Computed values

According to DFT (r2SCAN), Fe68Co19Y13 metallic glass (remark: a learned potential made the glass; the density missed its lab check) has a mean coordination by solid-angle shells of 12.370 and a mean bond length by solid-angle shells of 2.70 Å. At the DFT (r2SCAN) level, La2Pt6AlB (I4mm) shows a La-site field-gradient asymmetry parameter of 0.06. According to r2SCAN+rVV10, CsCoUS3 (Cmcm) has a cobalt 3d density of states at the Fermi energy per eV per cobalt atom of 0.17, a uranium 6d density of states at the Fermi energy per eV per uranium atom of 0.12, a uranium 5f density of states at the Fermi energy per eV per uranium atom of 1.10 and a sulfur 3p density of states at the Fermi energy per eV per sulfur atom of 0.042. At the r2SCAN + SOC level, Co3Ni2Rh (Fddd) shows a local orbital moment on Rh for spin quantisation along the c axis of 0.056 μB and a Rh orbital magnetic moment (spin quantization axis along b) of 0.052 μB. At the DFT (r2SCAN) level, Cs3AuPb4 (Pmmn) shows a gold electric field gradient (Vzz) of -37.9 ×10²¹ V/m², an Au-site field-gradient asymmetry parameter of 0.10, a magnitude of the Au quadrupole coupling constant of 501 MHz and a max. NQR freq. (Au) of 251 MHz. According to r2SCAN + SOC, electrons in CuInZrSe2S (Cmcm) (remark: The undoped crystal's own electrons and holes change the coefficient by 10 μV/K or more up to 10¹⁹ per cm³ at 600 K and up to 10¹⁹ at 900 K, and the second set's often at heavier doping and lower temperature too. Those values hang on the gap, and on giving electrons and holes the same relaxation time. r2SCAN usually makes a gap too narrow. HSE06 gives these bands a gap of 0.79 eV) has a Seebeck coefficient at 900 K and a carrier concentration of 1e+18 cm⁻³ of -17 μV/K. According to DFT (r2SCAN), Zr2FeRu (P4/mmm) has a ΘCW of 129 K, a spin-wave bandwidth of 355 meV and a spin-wave velocity along the fastest direction of 78 km s⁻¹. According to r2SCAN with HSE06 band edges, W replacing Ta in MgTa2O6 (Pbcn) has a trap level Et − Ev (+/0) of 4.03 eV, a trap depth Ec − Et (+/0) of 1.73 eV, a trap level Et − Ev (0/−) of 5.03 eV, a trap depth Ec − Et (0/−) of 0.73 eV, a trap level Et − Ev (−/2−) of 5.24 eV and a trap depth Ec − Et (−/2−) of 0.52 eV. According to DFT (r2SCAN), YP3O9 (Cc) has an Y root mean square displacement (1D RMSD) at 0 K of 0.038 Å, a P root mean square displacement (1D RMSD) at 0 K of 0.043 Å and an O root mean square displacement (1D RMSD) at 0 K of 0.065 Å. According to DFT (r2SCAN), ErCu2PuO2S2 (P4mm) (remark: 4f levels left out) has a computed energy gap of 0.14 eV. At the r2SCAN+rVV10 level, Rb2Hg2PtBr8 (C2/m) shows a magnitude of the Hg quadrupole coupling constant of 439 MHz and a max. NQR freq. (Hg) of 223 MHz. At the r2SCAN + SOC level, FeNiGe (P63/mmc) shows a local orbital moment on Fe for spin quantisation along the c axis of 0.052 μB and an orbital magnetic moment of iron with spins along the a axis of 0.046 μB. According to r2SCAN+rVV10 with HSE06 band edges, Pnma SnS (100) with a P6/mmm SrAg5 (10-10) overlayer (remark: this method failed a lab check: a barrier's change between two metals on one substrate) has a ΦBn of 0.09 eV. According to DFT (r2SCAN), PtIn5 (P2_1/m) has a platinum electric field gradient (Vzz) of -7.01 ×10²¹ V/m² and a Pt-site field-gradient asymmetry parameter of 0.59. According to DFT (r2SCAN), Al and Ti on each other's sites in TiAl2 (I4_1/amd) (charge: 0) has a defect formation energy E_form of a closely spaced antisite pair of 1.73 eV. At the r2SCAN shifted to the HSE06 gap level, Li8OsO6 (P-1) shows a 589 nm absorption coefficient due to k-conserving transitions of 4.1 per μm.